DFT results

With LDA, we obtain for Zn,Mo-codoped polar orthorhombic ZrO$_2$ (Pca2₁) with 3.12% Zn and 3.12% Mo on the cation sites (stress-free, one quasi-random Zr30ZnMoO64 cell, uniform polarization reversal with oxygen crossing the cation planes, through Pbcm) (remark: the same calculation in r2SCAN+rVV10 missed its lab check; real films switch at far lower fields) a forward-switching intrinsic E$_c$, from the steepest gradient of the energy–polarization path of 14.0 MV/cm and a backward-switching intrinsic E$_c$, from the steepest gradient of the energy–polarization path of 13.9 MV/cm.

With r2SCAN+rVV10, we obtain for polar o-ZrO$_2$ with 12.5% of the cations replaced by Ti ((111) film at +2% biaxial strain, one quasi-random Zr28Ti4O64 cell, uniform polarization reversal through the tetragonal structure) (remark: this method missed its lab check; the polar phase is strongly distorted; real films switch at far lower fields) a forward-switching intrinsic E$_c$, from the steepest gradient of the energy–polarization path of 5.0 MV/cm and a backward-switching intrinsic E$_c$, from the steepest gradient of the energy–polarization path of 5.3 MV/cm.

Calculations on polar orthorhombic (Pca21) ZrO2 with Y on 3.12% of the cation sites and H on 1.56% of the anion sites (stress-free, one quasi-random Zr31YO63H cell, uniform polarization reversal through the tetragonal structure) with r2SCAN+rVV10 (remark: this method missed its lab check; real films switch at far lower fields) yield a forward-switching intrinsic E$_c$, from the steepest gradient of the energy–polarization path of 9.8 MV/cm and a backward-switching intrinsic E$_c$, from the steepest gradient of the energy–polarization path of 9.4 MV/cm.

Calculations on ZrO$_2$ (polar orthorhombic, Pca2_1) with Sr on 3.12% of cation sites and O-site vacancies of which 1.56% of O sites are compensating and 3.12% uncompensated (stress-free, one quasi-random Zr31SrO61 cell, uniform polarization reversal through the tetragonal structure) with r2SCAN (remark: the same calculation in r2SCAN+rVV10 missed its lab check; real films switch at far lower fields) yield a forward-switching intrinsic E$_c$, from the steepest gradient of the energy–polarization path of 7.4 MV/cm and a backward-switching intrinsic E$_c$, from the steepest gradient of the energy–polarization path of 2.9 MV/cm.

With r2SCAN+rVV10, we obtain for polar o-HfO$_2$ with 12.5% of the cations replaced by Ce ((001) film at +2% biaxial strain, one quasi-random Hf28Ce4O64 cell, uniform polarization reversal with oxygen crossing the cation planes, through Pbcm) (remark: this method missed its lab check; real films switch at far lower fields) a forward-switching intrinsic E$_c$, from the steepest gradient of the energy–polarization path of 15.4 MV/cm and a backward-switching intrinsic E$_c$, from the steepest gradient of the energy–polarization path of 15.3 MV/cm.

Calculations on wurtzite-structure AlN containing 8.33 at.% zinc and 8.33 at.% zirconium relative to total cations ((0001) film at -3% biaxial strain, one quasi-random Al40Zn4Zr4N48 cell, uniform polarization reversal through the layered hexagonal structure) with r2SCAN (remark: the same calculation in r2SCAN+rVV10 missed its lab check; real films switch at far lower fields) yield a forward-switching intrinsic E$_c$, from the steepest gradient of the energy–polarization path of 47.7 MV/cm and a backward-switching intrinsic E$_c$, from the steepest gradient of the energy–polarization path of 46.9 MV/cm.

With PBEsol, we obtain for yttrium-doped HfO$_2$ in the polar Pca2_1 phase, Y on 6.25% of cation sites with compensating V_O on 1.56% of O sites ((001) film at -3% biaxial strain, one quasi-random Hf30Y2O63 cell, uniform polarization reversal with oxygen crossing the cation planes, through Pbcm) (remark: the same calculation in r2SCAN+rVV10 missed its lab check; real films switch at far lower fields) a forward-switching intrinsic E$_c$, from the steepest gradient of the energy–polarization path of 19.8 MV/cm and a backward-switching intrinsic E$_c$, from the steepest gradient of the energy–polarization path of 18.9 MV/cm.

Calculations on wurtzite-structure AlN containing 8.33 at.% magnesium and 8.33 at.% silicon relative to total cations ((0001) film at +1% biaxial strain, one quasi-random Al40Mg4Si4N48 cell, uniform polarization reversal through the layered hexagonal structure) with PBEsol (remark: the same calculation in r2SCAN+rVV10 missed its lab check; real films switch at far lower fields) yield a forward-switching intrinsic E$_c$, from the steepest gradient of the energy–polarization path of 30.8 MV/cm and a backward-switching intrinsic E$_c$, from the steepest gradient of the energy–polarization path of 31.0 MV/cm.

Calculations on Hf-doped wurtzite Zn$_{0.67}$Mg$_{0.33}$O with Hf on 4.17% of cation sites and charge-compensating vacancies on 4.17% of cation sites (stress-free, one quasi-random Zn28Mg16Hf2O48 cell, uniform polarization reversal through the layered hexagonal structure) with LDA (remark: the same calculation in r2SCAN+rVV10 missed its lab check; real films switch at far lower fields) yield a forward-switching intrinsic E$_c$, from the steepest gradient of the energy–polarization path of 5.5 MV/cm and a backward-switching intrinsic E$_c$, from the steepest gradient of the energy–polarization path of 6.0 MV/cm.

Calculations on scandium-doped ZrO$_2$ in the polar Pca2_1 phase, Sc on 12.5% of cation sites with compensating V_O on 3.12% of O sites ((001) film at 0% biaxial strain, one quasi-random Zr28Sc4O62 cell, uniform polarization reversal through the tetragonal structure) with r2SCAN+rVV10 (remark: this method missed its lab check; real films switch at far lower fields) yield a forward-switching intrinsic E$_c$, from the steepest gradient of the energy–polarization path of 4.8 MV/cm and a backward-switching intrinsic E$_c$, from the steepest gradient of the energy–polarization path of 4.0 MV/cm.

Calculations on Si,Sn-codoped polar orthorhombic ZrO$_2$ (Pca2₁) with 3.12% Si and 3.12% Sn on the cation sites (stress-free, one quasi-random Zr30SiSnO64 cell, uniform polarization reversal with oxygen crossing the cation planes, through Pbcm) with r2SCAN+rVV10 (remark: this method missed its lab check; real films switch at far lower fields) yield a forward-switching intrinsic E$_c$, from the steepest gradient of the energy–polarization path of 16.3 MV/cm and a backward-switching intrinsic E$_c$, from the steepest gradient of the energy–polarization path of 16.2 MV/cm.

Calculations on Y,W-codoped polar orthorhombic HfO$_2$ (Pca2₁) with 6.25% Y and 3.12% W on the cation sites (stress-free, one quasi-random Hf29Y2WO64 cell, uniform polarization reversal with oxygen crossing the cation planes, through Pbcm) with r2SCAN+rVV10 (remark: this method missed its lab check; real films switch at far lower fields) yield a forward-switching intrinsic E$_c$, from the steepest gradient of the energy–polarization path of 17.8 MV/cm and a backward-switching intrinsic E$_c$, from the steepest gradient of the energy–polarization path of 17.7 MV/cm.

With r2SCAN, we obtain for Sc,W-codoped polar orthorhombic ZrO$_2$ (Pca2₁) with 12.5% Sc and 6.25% W on the cation sites (stress-free, one quasi-random Zr26Sc4W2O64 cell, uniform polarization reversal through the tetragonal structure) (remark: the same calculation in r2SCAN+rVV10 missed its lab check; real films switch at far lower fields) a forward-switching intrinsic E$_c$, from the steepest gradient of the energy–polarization path of 6.8 MV/cm and a backward-switching intrinsic E$_c$, from the steepest gradient of the energy–polarization path of 6.0 MV/cm.

Calculations on Pca21 Hf$_{0.5}$Zr$_{0.5}$O$_2$ with Se replacing 3.12% of the anions (stress-free, one quasi-random Hf16Zr16O62Se2 cell, uniform polarization reversal with the polar and spacer layers swapping roles) with r2SCAN (remark: the same calculation in r2SCAN+rVV10 missed its lab check; real films switch at far lower fields) yield a forward-switching intrinsic E$_c$, from the steepest gradient of the energy–polarization path of 13.7 MV/cm and a backward-switching intrinsic E$_c$, from the steepest gradient of the energy–polarization path of 8.8 MV/cm.

With r2SCAN, we obtain for polar orthorhombic (Pca21) HfO2 with Al on 6.25% of the cation sites and V on 6.25% of the cation sites (stress-free, one quasi-random Hf28Al2V2O64 cell, uniform polarization reversal with the polar and spacer layers swapping roles) (remark: the same calculation in r2SCAN+rVV10 missed its lab check; real films switch at far lower fields) a forward-switching intrinsic E$_c$, from the steepest gradient of the energy–polarization path of 5.5 MV/cm and a backward-switching intrinsic E$_c$, from the steepest gradient of the energy–polarization path of 8.5 MV/cm.

With PBEsol, we obtain for wurtzite ZnS containing 33.3 at.% calcium relative to total cations (stress-free, one quasi-random Zn32Ca16S48 cell, uniform polarization reversal through the layered hexagonal structure) (remark: the same calculation in r2SCAN+rVV10 missed its lab check; real films switch at far lower fields) a forward-switching intrinsic E$_c$, from the steepest gradient of the energy–polarization path of 18.6 MV/cm and a backward-switching intrinsic E$_c$, from the steepest gradient of the energy–polarization path of 18.2 MV/cm.